DFT results

## TeSO5 [P-1, triclinic]
r2SCAN and r2SCAN+rVV10 results
optical permittivity ε_opt: 3.59
vibrational part of the static dielectric constant: 17.5
optical index n: 1.89
double refraction: 0.168
R (below Eg): 0.096
αe: 10.3 Å³ per formula unit

## Na2Ni3(PO4)2(OH)2 [C2/m, monoclinic]
HSE results
optical permittivity ε_opt: 2.88
optical index n: 1.70
double refraction: 0.030
R (below Eg): 0.067
αe: 17.8 Å³ per formula unit

## CoNbO4 (cobalt niobium oxide) [C2/m, monoclinic]
HSE results
optical permittivity ε_opt: 5.16
optical index n: 2.27
double refraction: 0.118
R (below Eg): 0.151
αe: 9.78 Å³ per formula unit

## Gd2MoO6 (gadolinium molybdenum oxide) [I-42m, tetragonal]
HSE results
optical permittivity ε_opt: 3.74
optical index n: 1.93
double refraction: 0.017
R (below Eg): 0.101
αe: 15.1 Å³ per formula unit

## NaPO3NH3 [P63, hexagonal]
HSE results
optical permittivity ε_opt: 2.36
optical index n: 1.54
double refraction: 0.036
R (below Eg): 0.045
αe: 6.38 Å³ per formula unit

## Ag2FeInO4 [P-3m1]
r2SCAN+U and HSE06 results
optical permittivity ε_opt: 5.34
vibrational part of the static dielectric constant: 6.59
optical index n: 2.31
double refraction: 0.125
R (below Eg): 0.157
αe: 15.4 Å³ per formula unit

## SrMoO3 (strontium molybdenum oxide) [P-1, triclinic]
r2SCAN+U and HSE06 results
optical permittivity ε_opt: 8.55
vibrational part of the static dielectric constant: 16.2
optical index n: 2.92
double refraction: 0.976
R (below Eg): 0.241
αe: 11.0 Å³ per formula unit

## Mn2Pd3O8 (manganese palladium oxide) [C2/m, monoclinic]
r2SCAN+U and HSE06 results
optical permittivity ε_opt: 7.21
vibrational part of the static dielectric constant: 4.82
optical index n: 2.69
double refraction: 0.496
R (below Eg): 0.209
αe: 24.6 Å³ per formula unit

## K3LuSi2O7 [P63/mmc]
r²SCAN results
remark: has imaginary modes
optical permittivity ε_opt: 2.64
optical index n: 1.62
double refraction: 0.010
R (below Eg): 0.056
αe: 16.7 Å³ per formula unit
highest polar longitudinal optical phonon frequency: 1102 cm-1

## SrNiC2 (strontium nickel carbide) [Amm2, orthorhombic]
r²SCAN results
optical permittivity ε_opt: 10.9
vibrational part of the static dielectric constant: 5.17
optical index n: 3.30
double refraction: 0.856
R (below Eg): 0.287
αe: 10.3 Å³ per formula unit

## ZnFeAlO4 (zinc iron aluminum oxide) [Imma, orthorhombic]
HSE results
optical permittivity ε_opt: 3.94
optical index n: 1.99
double refraction: 0.096
R (below Eg): 0.109
αe: 8.35 Å³ per formula unit

## K2ZnCl4 [Pna21]
HSE results
optical permittivity ε_opt: 2.49
optical index n: 1.58
double refraction: 0.026
R (below Eg): 0.050
αe: 15.2 Å³ per formula unit